{"formula": "EuGe2-type barium disilicide", "case": "(11-20) surface plane, 8.2 Å thick layer", "xc": "RPBE", "workfunction [eV]": 2.99}
{"formula": "Fe2Co", "sg": "Fmmm, orthorhombic", "case": "(010) surface plane, 7.9 Å thick layer", "xc": "DFT-PBEsol", "workfunction [eV]": 5.01}
{"formula": "Ag2NiSn", "sg": "Pmn2_1, orthorhombic", "case": "(100) surface plane, 9.1 Å thick layer", "xc": "DFT-PBEsol", "workfunction [eV]": 4.60}
{"formula": "ZrCuSiAs", "sg": "P4/nmm, tetragonal", "case": "(100) surface plane, 3.6 Å thick layer", "xc": "WC", "workfunction [eV]": 4.68}
{"formula": "AuIn2Sn2", "sg": "C2/m, monoclinic", "case": "(001) surface plane, 19.1 Å thick layer", "xc": "DFT-PBEsol", "workfunction [eV]": 4.04}
{"formula": "TiSi2-type titanium digermanide", "case": "(010) surface plane, 10.8 Å thick layer", "xc": "DFT-PBE", "workfunction [eV]": 4.54}
{"formula": "HfNi3", "sg": "P63/mmc", "case": "(0001) surface, 6.4 Å film", "xc": "DFT-r2SCAN", "workfunction [eV]": 4.82}
{"formula": "Bi3SbTe6", "case": "Mg_Bi defect (site 2 of 3) in a sheet, 1 of 6 replaced", "xc": "DFT-r2SCAN", "remark": "doubtful", "workfunction [eV]": 5.35}
{"formula": "pyrite-type silicon diphosphide", "case": "(001) surface plane, 11.4 Å thick layer", "xc": "optB86b-vdW", "remark": "doubtful", "workfunction [eV]": 5.12}
{"formula": "FeB-type YNi", "sg": "Pnma", "case": "(001) surface, 5.4 Å film", "xc": "DFT-PBE", "workfunction [eV]": 2.91}
{"formula": "zirconium monosulfide", "sg": "P4/nmm, tetragonal", "case": "(110) surface plane, 10.2 Å thick layer", "xc": "RPBE", "workfunction [eV]": 2.88}
{"formula": "dinickel germanide", "sg": "P6_3/mmc, hexagonal", "case": "(11-20) surface plane, 7.9 Å thick layer", "xc": "DFT-PBEsol", "workfunction [eV]": 4.99}